First-principles data

## the gas-phase dissociative ionization e⁻ + SbH2Ph → SbHPh⁺ + H + 2 e⁻
B2GP-PLYP-D3(BJ)//ωB97X-D3(BJ) results
remark: not checked against measurements
thermochemical threshold energy at 0 K: 9.95 eV